With PBEsol + Landauer transport, we obtain for the Cu-doped Σ3 (112)[1-10] symmetric tilt grain boundary of fcc Al (occupying Al lattice sites, 1.28 solutes per nm²) (remark: the same calculation in r2SCAN missed its lab check on pure metals' clean boundaries; the solute changed the boundary's structure; may not be converged) an added area-specific resistance vs. the undoped boundary of -0.016 fΩ m², a resistance-area product of 0.280 fΩ m², a mean electron reflection probability of 29.5 % and a G/A (Landauer) of 1.053 ×10¹⁵ S/m².
Calculations on polar orthorhombic (Pca21) ZrO2 with V on 3.12% of the cation sites and N on 1.56% of the anion sites (stress-free, one quasi-random Zr31VO63N cell, uniform polarization reversal with the polar and spacer layers swapping roles) with r²SCAN+rVV10 yield a saddle-point volume per cation site of 33.96 Å^3 and a computed band gap (at the transition state) of 2.83 eV.
Calculations on the etch step H2O2(g) → H2O (near the surface, with no covalent bond to it) + O (on the site's own Si and its neighbour Si), with the surface's Si-Si parted (the first reaction of H2O2 near the Si-Si back bond of (*Si)(*SiH)SiF2; once the site has reacted with 1 HF) on H-terminated Si(110) (one H per surface Si atom) (1.25 nm² supercell) with r²SCAN+rVV10 yield a transition-state shift in the cell's outward dipole moment, referenced to the surface before the step of 0.05 e Å, a charge q on the reacting Si at the TS geometry by Hirshfeld partitioning of 0.29 e and a dipole change Δμ per cell along the outward surface normal (adsorbed-product state minus starting surface) of -0.01 e Å.
With PBEsol on HSE06 geometries, we obtain for the Al_Mg–Ti_Mg center in MgO (magnesium oxide) (charge 0, spin 3/2, about C2v symmetry, nucleus: O with 5 Mg at 2.00 to 2.10 Å and 1 Ti at 2.23 Å, 2.23 Å from the atom with the most spin, mean of 2 alike, the lower in isotropic coupling's size of 2 such) (remark: not a gapped ground state in this method) an a_iso(¹⁷O) of -5.45 MHz, a ¹⁷O anisotropic HFCC A_aniso (A∥ = A_iso + 2A_aniso) of 1.22 MHz, a ¹⁷O CQ of -0.05 MHz and a spin-up minus spin-down electron count in the atom's Voronoi cell of 0.065 electrons.
Calculations on a Hf atom (bonded to 6 O at 2.04 to 2.17 Å; 2.1 Å from the defect's centre; 1.6 Å into the monoclinic HfO2 from the interface) at an O vacancy (charge +2; 0.7 Å into the monoclinic HfO2 from the interface) in a stack of monoclinic HfO₂(001) film on an amorphous SiO₂ substrate with r²SCAN ΔSCF on HSE06 geometries (remark: atoms' shifts narrowly missed their lab check; one small model of the interface; the frozen core made Hf's shifts 21% too large in test molecules) yield a Hf 4f XPS peak shift on the binding-energy scale, measured from the mean position inside the defect-free monoclinic-phase HfO₂ of 1.06 eV.
With harmonic transition-state theory on r²SCAN+rVV10//rev-vdW-DF2, we obtain for SiF₂I₂* → SiFI₂* + F* on the Si-terminated Mo₅Si₃(110) surface (remark: the same calculation in rev-vdW-DF2 missed its lab check on barriers; the path may rise further; only an estimate, as no saddle converged) a log10(kf/s⁻¹) at 200 °C of 10.7, a log10(kf/s⁻¹) at 300 °C of 11.0, a log10(kf/s⁻¹) at 400 °C of 11.2, a log10 of the reverse rate constant in s⁻¹ at 300 °C, per site at unit coverages of 4.5 and a log10 of the reaction probability per incident gas molecule at 300 °C of -1.2.
Calculations on a lone Rh adatom at a square-microfaceted A step on Pt(111) with transition-state theory on r²SCAN+rVV10 with PBEsol's prefactor (remark: this method missed its lab check on barriers; functionals disagree on its spin; the slab's magnetism may be an artefact) yield a rate constant k(25 °C) per path for descent of the step by hopping of 13000 s⁻¹, a rate constant k(100 °C) per path for descent of the step by hopping of 610000 s⁻¹, a rate constant k(250 °C) per path for descent of the step by hopping of 4.7e+07 s⁻¹ and a rate constant k(400 °C) per path for descent of the step by hopping of 5.3e+08 s⁻¹.
Calculations on the removal of one surface atom as SrCl2(g) on initially clean SrO-terminated tetragonal SrTiO₃(001) slab with 5.0 HCl per square nanometre adsorbed (surface unit cell of 1.21 nm²) with HSE06//r²SCAN+rVV10 (remark: not checked against measurements; a rebuilt layer, which a real surface needn't reach; an upper bound) yield a removal energy at the easiest site found, with any ligands taken from the surface of 3.34 eV.
Calculations on the band of the Si-O stretch of O bonded to Ga and Si (one mode per cell) at the reacting site before the step O-Si(SiCl3)Cl2* + H2O → O-Si(SiCl3)Cl(OH)* + HCl (earlier: Si2Cl6 binds at O-H and loses Cl as HCl; SiCl3 = trichlorosilyl) on amorphous InGaZnO4 with 6.9 OH per nm² (1.2 nm² cell) with GGA-PBEsol (remark: not checked against measurements; one small patch, and a learned potential made the glass; rough, from few k-points) yield an integrated IR absorption intensity per cell, summed over both in-plane polarisations of 470 km/mol.
With r²SCAN, we obtain for Ba_Ta in orthorhombic tantalum(V) nitride (substitutional on Wyckoff letter c (multiplicity 4), nitrogen coordination number 6, mean neighbour distance 2.08 Å) a Bader charge of the Ba atom in charge state +1 of 1.51 e, a Bader charge of the Ba atom in charge state -1 of 1.45 e and a Bader charge of the Ba atom in charge state -3 of 1.39 e.
With HSE06 on r²SCAN geometries, we obtain for P substituting for Si at an a-type threading edge dislocation (TED) in hexagonal SiC (silicon carbide) (space group No. 186) (4H polytype, b = 1/3⟨11-20⟩, line direction [0001], slip plane (1-100), lowest-energy core found, defect spacing 10.1 Å along the line) (remark: not checked against measurements) a most stable charge state at the dislocation core with the Fermi level at mid-gap of 0.00 e, a thermodynamically stable defect charge state in bulk, midgap Fermi level of 1 e, a (+1/0) transition level above the bulk valence band maximum for the defect at the dislocation core of 1.52 eV and a (0/-1) transition level above the bulk valence band maximum for the defect at the dislocation core of 1.57 eV.
Calculations on the reaction AlH(iPr-amd)* → Al(iPr-amd)* + H* on Al-terminated Ni2Al3(10-11) (iPr-amd: N,N'-diisopropylacetamidinate) with harmonic transition-state theory on rev-vdW-DF2 (remark: this method missed its lab check on barriers) yield a log10(kf/s⁻¹) at 200 °C of 7.1, a log10(kf/s⁻¹) at 300 °C of 8.7, a log10(kf/s⁻¹) at 400 °C of 9.9 and a log10 of the reverse rate constant in s⁻¹ at 300 °C, per site at unit coverages of 11.0.
With r²SCAN, we obtain for an O atom (bonded to 1 In and 2 Zn; 2.97 Å from the defect) at an O vacancy with one H 2.2 Å away (charge -1; as H on metal; the missing O was bonded to 2 Ga and 1 Zn; the metals nearest to the vacant site are Ga at 1.6 Å, Zn at 1.7 Å, Ga at 2.7 Å, Zn at 3.1 Å and Zn at 3.2 Å) in amorphous In-Ga-Zn oxide (In:Ga:Zn = 1:1:2) (remark: such values missed their lab check; a learned potential made the glass; metals trap two of the electrons, and in HSE06 such forms are almost never as stable as charge +1; includes a lasting rearrangement of the glass) a ¹⁷O NMR quadrupolar coupling parameter C_Q of 4.74 MHz and a quadrupolar asymmetry parameter ηQ of 0.50.
With RPBE//rev-vdW-DF2, we obtain for dissociation of adsorbed Ni(CH₂CHCH₂)₂ into adsorbed Ni(CH₂CHCH₂)(CH₂CCH₂) and adsorbed H on Ni-terminated δ-Ni₂Si(100), axes ordered b < a < c, at a CH₃ precoverage of 6.7 nm⁻² (1.05 nm² surface supercell) (remark: the layer rearranges into a higher form than its reference, and a lower one may exist; the reactant is unbound in this method, so this means little) a barrier height from the adsorbed reactant to the transition state of 1.89 eV.
Calculations on the aqueous reaction H3PO4 + Hf(OH)3(OHfF2(OH)) → P(O)(OH)2(OHfF2(OH)) + Hf(OH)4 (undissociated molecules at 1 mol/L in pure water, no explicit solvent) with ωB97M-V/SMD//B3LYP-D4 (remark: checked against only a few measurements) yield a ΔrG(25 °C) of -11.1 kJ mol⁻¹ and a ΔE_rxn (electronic) of 1.8 kJ mol⁻¹.
With LAK on r²SCAN geometries, we obtain for a Ga atom (neighbours O at 1.82, 1.86 and 1.95 Å; H at 1.59 Å; nearest metal Zn at 2.95 Å; 1.59 Å from the defect) at an O vacancy holding one H (charge -1; as H on metal; the missing O was bonded to 2 Ga and 1 Zn; nearest metals Ga at 1.9 Å, Zn at 2.1 Å, Ga at 2.6 Å, Zn at 3.0 Å and Zn at 3.1 Å) in amorphous Ga-Zn oxide (Ga:Zn = 1:1) (remark: such values missed their lab check; a learned potential made the glass; metals trap two of the electrons) a ⁷¹Ga quadrupole coupling C_Q (eQV_zz/h) of 19.6 MHz and a quadrupolar asymmetry parameter ηQ of 0.63.
Calculations on Fe_Si in sinoite (disilicon dinitride oxide) (total magnetization (μB): 4 for q = 0, 5 for q = -1) with HISS (remark: from an extrapolated curve; such barriers missed their lab check, and real ones can be far lower) yield a hole capture barrier Eb (classical, CCD, initial charge state q = -1) of 0.08 eV.
With r²SCAN, we obtain for interstitial Cl in ZrB2 (space group P6/mmm) (most stable site, Cl next to 2 B) an energy quantum of the softest of the three localised chlorine vibrations with the host held fixed of 54 meV, an intermediate ħω of the three localized Cl modes in a rigid host lattice of 64 meV and a ħω_max of the three Cl modes (fixed host) of 74 meV.
Calculations on the aqueous cleavage of the Ge-Si bond of GeH2(SiH3)-SiH3 (a cluster model of SiGe) by OH⁻ (4 further explicit waters, etchant at 1 mol/L, direct path with no adduct) with PBE0-D3(BJ)/SMD//B3LYP-D4 (remark: this method missed its lab check; no saddle was found, so a constrained structure stands in for it) yield a Gibbs free energy ΔG of transition state 1 (where Ge–O forms, Ge–Si breaks and H is transferred) relative to the reactants at infinite separation at 25 °C of 122.9 kJ mol⁻¹.
Calculations on diamond(100)-(2×1), with one H on each dimer atom, after replacing 7.9 H per nm² by F (surface unit cell of 1.01 nm²) with RPBE//r²SCAN+rVV10 (remark: r2SCAN+rVV10 missed its lab check on level shifts) yield a modification-induced vacuum level shift, measured against the potential deep inside the slab of 2.25 eV.
Calculations on the reaction of adsorbed MoOCl₄ with adsorbed Si to give adsorbed MoOCl₃ and adsorbed SiCl on Mo(321) pre-covered with 5.4 Si atoms per nm² (1.11 nm² surface supercell) with rev-vdW-DF2 (remark: this method missed its lab check on clean surfaces' barriers; only an estimate, as no saddle converged; the clean surface's value is doubtful; the top lies below the separated reactants or products) yield a TS energy shift, covered minus clean surface, gas-referenced of 3.23 eV.
Calculations on an O atom (bonded to 3 In and 1 Zn at 2.10 to 2.22 Å) in amorphous In-Zn oxide (In:Zn = 2:1) (defect-free, quenched sample 3) with r²SCAN (remark: such values missed their lab check; a learned potential made the glass) yield a ¹⁷O NMR quadrupolar coupling parameter C_Q of -2.35 MHz and a quadrupolar asymmetry parameter ηQ of 0.31.
With r²SCAN, we obtain for cubic AlAs (aluminum arsenide) (space group No. 216) ((111)[11-2] shear with a fixed superimposed hydrostatic pressure of 8 GPa, other stresses relaxed to their hydrostatic values, stress and strain in excess of the hydrostatic preload) a strain along the plane normal under 21% shear of -0.5 %, a strain along the plane normal under 24.5% shear of -0.8 %, a strain along the plane normal under 28% shear of -1.2 %, a strain along the plane normal under 31.5% shear of -1.5 %, a strain along the plane normal under 35% shear of -1.9 % and a strain along the plane normal under 38.5% shear of -2.4 %.
With harmonic transition-state theory on rev-vdW-DF2, we obtain for the reaction TiCpCl3* + Si* → TiCpCl2* + SiCl* on Si/Ti-terminated Ti5Si3(0001) (remark: this method missed its lab check on barriers; the program warned about an electronic state; an adsorbate's ring lies on the surface, and has nearly left its metal) a log10 of the reverse rate constant in s⁻¹ at 300 °C, per site at unit coverages of -11.3.
Calculations on an O vacancy holding one H in amorphous Sn-Zn oxide (Sn:Zn = 2:1) (charge +1, with H bonded to Zn at 1.63 Å, Zn at 1.71 Å, and 2.75 Å from the nearest O) with r²SCAN (remark: a learned potential made the glass; this method's wavenumbers just missed their lab check) yield a highest hydrogen mode frequency, harmonic of 1702 cm^-1 and a q_Bader(H) of -0.43 e.
Calculations on the bound O–vacancy pair, with the vacancy on the Ta site, in hexagonal Ta₅N₆ (space group No. 193) (lowest-energy Ta site, O coordinated by 2 Ta and 4 N, vacancy formation energy included, O from H₂O with H₂ released, Ta referenced to the pure element) with r²SCAN (remark: not checked against measurements; the real crystal is probably full of vacancies, unlike this ideal one; a site further from the vacancy may bind it more) yield a solution energy E_sol excluding zero-point energy of 3.12 eV and an E_sol (with ZPE) of 2.93 eV.
With PBEsol on HSE06 geometries, we obtain for the Be_B–Va_N center in c-boron nitride (charge +1, spin 1/2, about C3v symmetry, nucleus: B with 4 N at 1.55 to 1.57 Å, 2.57 Å from the atom with the most spin, mean of 3 alike, the higher in isotropic coupling's size of 2 such) an isotropic ¹¹B hyperfine coupling constant of 3.22 MHz, an A_dip(¹¹B) (A∥ = A_iso + 2A_dip) of 0.68 MHz and a spin-up minus spin-down electron count in the atom's Voronoi cell of 0.004 electrons.
Calculations on the Mn_Ga–Va_Ga center in GaN (gallium nitride) (charge +2, spin 5/2, about Cs symmetry, nucleus: Mn with 4 N at 1.68 to 1.87 Å, part of the defect and with the most spin) with HSE (remark: transition-metal guests' couplings missed their lab check; a state with opposed spins is lower; the ground state is unsure; the orbital term is left out, and may be large) yield an isotropic ⁵⁵Mn HFC a_iso of -31.9 MHz and a uniaxial hyperfine parameter b of manganese-55 (defined by A∥ = a + 2b) of -14.5 MHz.
Calculations on a Ga atom (bonded to 4 O; 3.94 Å from the defect) at interstitial H (charge +1; as a hydroxyl; nearest metals Ga at 2.4 Å, In at 2.7 Å, Ga at 3.0 Å, Zn at 3.1 Å and Ga at 3.4 Å) in amorphous 1:4:1 indium-gallium-zinc oxide with r²SCAN (remark: not checked against measurements; a learned potential made the glass; without the cell's charged background, about 0.2 eV higher per unit of positive charge; with the core hole its sign may differ) yield an initial-state contribution to the Ga 1s binding energy shift from the average over Ga atoms in the defect-free film of -0.31 eV and a Ga 1s BE shift (initial state only, same atom, defective minus pristine) of 0.00 eV.
Calculations on the S_P–Va_Ga center in GaP (gallium phosphide) (net charge 0, S = 1 spin state, roughly trigonal (C_3v)) with PBEsol on HSE06 geometries (remark: such values missed their lab check; not corrected for spin contamination) yield a ZFS parameter D (spin-spin only) of 728 MHz and an absolute value of the rhombic ZFS parameter E (spin-spin part) of 0.00 MHz.
Calculations on the formation of [Hf(C₆H₄O₂)(OH)(H₂O)₄]⁺(aq) from [Hf(C₆H₄O₂)(H₂O)₆]²⁺(aq) with release of H⁺ and H₂O into solution (ligand, in any protonation state: catecholate) with PBE0-D3(BJ)/SMD//B3LYP-D4 with 12 explicit outer waters (remark: the same calculation in ωB97M-V/SMD missed its lab check; the method's mean absolute error on like measurements is 2.2 log units) yield a dissociation constant (pKa, 25 °C) of -0.2.
With G0W0@ωB97X-D3(BJ)//ωB97X-D3(BJ), we obtain for gaseous GeHFCl2 (name: dichlorofluorogermane) (remark: not checked against measurements) an electron binding energy of occupied level 9, numbered downward from the highest with degenerate levels taken together of 25.5 eV, an electron binding energy of occupied level 10, numbered downward from the highest with degenerate levels taken together of 26.2 eV and an electron binding energy of occupied level 11, numbered downward from the highest with degenerate levels taken together of 36.7 eV.